Calculated properties

vacancy on the Si site near the SiO₂-on-4H-SiC(11̄00) interface, 3.8 Å into the 4H-SiC from interface 2, at a site bonded to 4 C by r2SCAN (remark: one site in one model; one charge is only metastable; the same calculation in HSE06 missed its lab check) → -3/-4 trap level above the valence band edge of 4H-SiC 2.96 eV